Compound, Symmetry, Case, Functional, Remark, Result
AgSn2Te3, Immm, -, PET-MAD-S 1.6 (machine-learned potential), -, lowest optical phonon at the zone centre (negative if imaginary) 18.94 cm⁻¹
orthorhombic Sn3GeSi2, "Imm2, no. 44", -, PET-OMAD-S (machine-learned potential), -, lowest optical phonon at the zone centre (negative if imaginary) 45.42 cm⁻¹
tetragonal AuNiTa2, "P4mm, no. 99", -, PBEsol, -, lowest optical phonon at the zone centre (negative if imaginary) 109.1 cm⁻¹
monoclinic Al2GaInN4, "C2/m, no. 12", -, HSE06, -, lowest optical phonon at the zone centre (negative if imaginary) 148.5 cm⁻¹
monoclinic VAlGaInAs4, "Pm, no. 6", +0.8% [100] uniaxial strain, r2SCAN, -, lowest optical phonon at the zone centre (negative if imaginary) 45.84 cm⁻¹
orthorhombic Na3HF2, "Immm, no. 71", "+1.6% uniaxial deformation along [001], cell otherwise fixed", PBEsol, -, lowest optical phonon at the zone centre (negative if imaginary) 146.3 cm⁻¹; mean electronic relative permittivity 2.231; long-wavelength refractive index (mean over directions) 1.494
rhombohedral MnTlF6, "R-3, no. 148", in the TlCoF6 lattice, r2SCAN, "doubtful: the run may have ended in a false, metastable or unconverged electronic or spin state", lowest optical phonon at the zone centre (negative if imaginary) 87.91 cm⁻¹
hexagonal ZnMg2BN3, "P63/mmc, no. 194", -, PBEsol, -, lowest optical phonon at the zone centre (negative if imaginary) 26.59 cm⁻¹